DFT results

Formula  Symmetry  Case  Theory  Remark  Result
N on O's site in amorphous Ga2O3  -  at an O site originally bonded to Ga at 1.79 Å, Ga at 1.86 Å, Ga at 1.98 Å, Fermi level at the conduction band minimum, against ½N2 and ½O2  HSE06 (relaxed in HSE06)  a learned potential made the glass; not checked against measurements, and a related check on crystals missed; one site in one model  formation energy (charge +1) 6.99 eV; formation energy (charge 0) 4.71 eV; formation energy (charge -1) 3.33 eV
Cl on O's site in amorphous InGaZnO4  -  at an O site originally bonded to Ga at 1.90 Å, Zn at 2.13 Å, In at 2.18 Å, In at 2.25 Å, Fermi level at the conduction band minimum, against ½Cl2 and ½O2  HSE06  a learned potential made the glass; not checked against measurements; one site in one model; includes a lasting rearrangement of the glass  formation energy (charge +1) 1.62 eV
BHOC(CF3)(CHC(CF3)(O))(ads) on Ru(0001)  -  -  optB88-vdW//rev-vdW-DF2  the same calculation in rev-vdW-DF2 missed its lab check; some starts fell apart, so it may be short-lived  formation energy (against BH3(g), H2O(g), CH4(g), HF(g) and H2(g)) 5.25 eV
Ti(NH)F2* on N/Ti-terminated TiN(100)  -  -  RPBE//rev-vdW-DF2  the same calculation in rev-vdW-DF2 missed its lab check  formation energy (against Ti(s), HF(g), NH3(g) and H2(g)) -3.94 eV
N on O's site in amorphous In-Zn oxide (In:Zn = 5:1)  -  at an O site originally bonded to Zn at 2.04 Å, In at 2.27 Å, In at 2.32 Å, In at 2.43 Å, In at 2.53 Å, Fermi level at the conduction band minimum, against ½N2 and ½O2  r²SCAN  a learned potential made the glass; not checked against measurements, and a related check on crystals missed; one site in one model  formation energy (charge +1) 4.64 eV; formation energy (charge -1) 4.30 eV
H2 interstitial in amorphous In-Zn oxide with a cation ratio of In:Zn = 1:3  -  avg. of sites next to voids, EC − EF = 0, ref. H2(g)  DD-PBE0  a learned potential made the glass; not checked against measurements  formation energy (charge 0, where H2 stays whole) 0.44 eV
CCHCCHC(ads) on Co(0001)  -  -  RPBE//rev-vdW-DF2  the same calculation in rev-vdW-DF2 missed its lab check  formation energy (against CH4(g) and H2(g)) 8.16 eV
substitutional fluorine impurity (F_O) in an amorphous oxide of Ga and Zn in the atomic ratio 5:1  -  O position with first-shell Ga at 1.87, 1.93, 1.95 Å in the undefected host, EF at the CB minimum, (1/2)F2 and (1/2)O2 as energy references  r²SCAN  a learned potential made the glass; not checked against measurements; one site in one model  formation energy (charge -1) 0.37 eV
SiCH3* on Si-terminated C54-TiSi2(111)  -  -  RPBE//rev-vdW-DF2  the same calculation in rev-vdW-DF2 missed its lab check  formation energy (against CH4(g), SiH4(g) and H2(g)) 0.55 eV
O-site N dopant in amorphous InGaZnO (In/Ga/Zn = 2/3/1)  -  O site, d(O–Ga) = 1.84, 1.85 Å and d(O–In) = 2.16 Å in the pristine structure, EF = E_CBM, chemical potentials from ½N2 and ½O2  DD-PBE0  a learned potential made the glass; not checked against measurements, and a related check on crystals missed; one site in one model  formation energy (charge +1) 6.96 eV; formation energy (charge -1) 3.31 eV
interstitial H in amorphous In-Ga oxide (In:Ga = 1:1)  -  mean over sites, Fermi level at the conduction band minimum, against ½H2  DD-PBE0  a learned potential made the glass; not checked against measurements  formation energy (charge +1) -0.35 eV; formation energy (charge -1, counting only the hydride at -1) 0.77 eV
cyclo[CCCHCHCH] adsorbate on the Si-terminated (111) surface of CoSi2  -  -  rev-vdW-DF2  this method missed its lab check  formation energy (against CH4(g) and H2(g)) 6.08 eV
MoO(OH)(ads) on Mo(321)  -  -  optB88-vdW//rev-vdW-DF2  the same calculation in rev-vdW-DF2 missed its lab check  formation energy (against Mo(s), H2O(g) and H2(g)) -2.97 eV
Ni(CH3C(O)CHC(CH2)O) adsorbed on Ni/Si-terminated NiSi(010) (axes b < a < c)  -  -  r²SCAN+rVV10//rev-vdW-DF2  the same calculation in rev-vdW-DF2 missed its lab check  formation energy (against Ni(s), CH4(g), H2O(g) and H2(g)) 3.70 eV
O-site F dopant in amorphous InGaZnO (In/Ga/Zn = 2/1/1)  -  O site, original bond lengths 1.87 Å (Ga), 2.10 Å (In), 2.25 Å (In), Fermi energy at the CBM, relative to ½F2 and ½O2  r²SCAN  a learned potential made the glass; not checked against measurements; one site in one model; in a larger cell the conduction band may take its electrons  formation energy (charge -1) 0.89 eV
N vacancy near the interface of pseudomorphic Al0.25Ga0.75N on GaN(0001)  -  3.6 Å into the GaN from interface 2, the N face, (000-1), of GaN against Al0.25Ga0.75N, at a site bonded to 4 Ga, Fermi level at the VBM of GaN, against N2 molecules  HISS  one site in one model; not checked against measurements  formation energy (charge +3) -0.68 eV; formation energy (charge +2) 0.26 eV; formation energy (charge +1) 1.11 eV; formation energy (charge 0) 4.69 eV; formation energy (charge -1) 8.33 eV
interstitial O in amorphous Ga-Zn oxide (Ga:Zn = 1:2)  -  at a site where it rests at charge 0 as a peroxide ion, with O bonded to Zn at 1.97 Å, Zn at 2.04 Å, Zn at 2.20 Å, and O bonded to Zn at 2.01 Å, Ga at 2.20 Å, Zn at 2.50 Å, Fermi level at the conduction band minimum, against ½O2  HISS  a learned potential made the glass; not checked against measurements, and a related check on crystals missed; a single hole may be bound too weakly; one site in one model  formation energy (charge -1) -0.77 eV
W  Im-3m  V_W  RPBE  the same calculation in r2SCAN missed its lab check on diffusion in compounds, but not in pure metals  formation energy 3.22 eV
SiBrI(ads) on NbSi2(10-12) with Si termination  -  -  rev-vdW-DF2  this method missed its lab check; some starts fell apart, so it may be short-lived  formation energy (against HBr(g), SiH4(g), HI(g) and H2(g)) -2.43 eV
V_O near the Al2O3/4H-SiC(0001) interface  -  5.3 Å into the amorphous Al2O3 from interface 2, the C face, (000-1), of 4H-SiC against Al2O3, at a site bonded to 3 Al, Fermi level at the VBM of 4H-SiC, against O2 molecules  r²SCAN  one site in one model; a lower structure may be missing; not checked against measurements  formation energy (charge +2) 3.19 eV
adsorbed SiHF on the Mo–Si-terminated t-MoSi2(110) surface (t = tetragonal)  -  -  r²SCAN+rVV10//rev-vdW-DF2  the same calculation in rev-vdW-DF2 missed its lab check  formation energy (against HF(g), SiH4(g) and H2(g)) -2.22 eV
Ni(dmap) adsorbed on Ni(111)  -  dmap: 1-dimethylamino-2-propoxide  RPBE//rev-vdW-DF2  the same calculation in rev-vdW-DF2 missed its lab check  formation energy (against Ni(s), CH4(g), H2O(g), NH3(g) and H2(g)) 6.25 eV
CH3N(CH)CH2CH2N(CH2)CH3* on Al/Co-terminated CoAl(110)  -  -  rev-vdW-DF2  this method missed its lab check; some starts fell apart, so it may be short-lived  formation energy (against CH4(g), NH3(g) and H2(g)) 5.47 eV
single Si vacancy in the near-interface region of Si3N4 on (001)-oriented Si  -  Si region, 2.5 Å from interface no. 2, 4 Si in the site's first coordination shell, εF at the Si valence band top, atoms exchanged with elemental Si  r²SCAN  one site in one model; includes a wider rearrangement of the stack; not checked against measurements  formation energy (charge 0) 1.24 eV
CHCHCHCCHCHO adsorbed on Ir(111)  -  -  RPBE//rev-vdW-DF2  the same calculation in rev-vdW-DF2 missed its lab check  formation energy (against CH4(g), H2O(g) and H2(g)) 8.20 eV
CH3C(CH)OH(ads) on Rh(211)  -  -  RPBE//rev-vdW-DF2  the same calculation in rev-vdW-DF2 missed its lab check  formation energy (against CH4(g), H2O(g) and H2(g)) 3.30 eV
Mo(N(CH3)2)3 adsorbed on Mo/N-terminated β-Mo2N(001)  -  -  rev-vdW-DF2  this method missed its lab check  formation energy (against Mo(s), CH4(g), NH3(g) and H2(g)) 2.88 eV
cyclo[CCHCHCHCH] adsorbate on the Si-terminated (110) surface of Mo3Si  -  -  RPBE//rev-vdW-DF2  the same calculation in rev-vdW-DF2 missed its lab check  formation energy (against CH4(g) and H2(g)) 6.80 eV
substitutional chlorine impurity (Cl_O) in an amorphous oxide of In and Zn in the atomic ratio 1:2  -  at an O site with original Zn–O bonds of 1.95 and 2.03 Å and In–O bonds of 2.12 and 2.51 Å, EF at the CBM, referenced to ½Cl2 and ½O2  HISS  a learned potential made the glass; not checked against measurements; one site in one model  formation energy (charge +1) 1.18 eV
Si-terminated HfSi(210) (lattice constants b < c < a) with adsorbed SiN(CH3)2  -  -  rev-vdW-DF2  this method missed its lab check  formation energy (against CH4(g), NH3(g), SiH4(g) and H2(g)) 0.58 eV
Zr(cyclo[CCHCHCHCH])(N(CH3)2)3 adsorbed on Si-terminated ZrSi2(021) (axes c < a < b)  -  -  rev-vdW-DF2  this method missed its lab check; some starts fell apart, so it may be short-lived  formation energy (against Zr(s), CH4(g), NH3(g) and H2(g)) 7.19 eV
Sc(Me-amd)2 adsorbed on Al/Sc-terminated Al3Sc(111)  -  Me-amd: N,N'-dimethylacetamidinate  rev-vdW-DF2  this method missed its lab check  formation energy (against Sc(s), CH4(g), NH3(g) and H2(g)) 4.29 eV